First-principles data

OFR2 run on NbWCo4 (P-3m1), Pd substituting for Co (site 1 of 3), 1 in 24 finished: near-Fermi-level density of states (DOS, window half-width ≈ 0.4 eV) = 1.470 states/eV per atom
DFT-HSE06 run on MnFeGe (Pmmn), (010) surface, 9.4 Å film finished: net magnetization = 2.22 μB per atom
DFT-HSE06 run on Pt₁₀InGa₅ (P2/m, No. 10) finished: theoretical energy gap = 0.00 eV
PET-OMat-S (machine-learned potential) run on Nb5Mo4Co (P4/mmm), (110) surface, 9.0 Å film finished: surface energy = 2.40 J/m^2
rev-vdW-DF2 run on Ti2AlC MAX phase (P63/mmc) finished: near-Fermi-level density of states (DOS, window half-width ≈ 0.4 eV) = 0.407 states/eV per atom
MEAM (force field) run on Co₂Pt(100) surface (Pnma, No. 62), 7.7 Å film finished: surface energy = 2.25 J/m^2
DFT-PBEsol run on MoRu4Co3 (Cmm2), neutral Mo-on-Co antisite (site 2 of 2), 32-atom cell, from the pure elements finished: E_form = -0.54 eV
DFT-r2SCAN run on rock-salt ruthenium monohydride, Ti replacing Ru, 1 in 16 finished: cell length a = 3.975 Å, mean dopant-site bond length (CN = 6) = 2.045 Å, change in average atomic volume = 0.419 %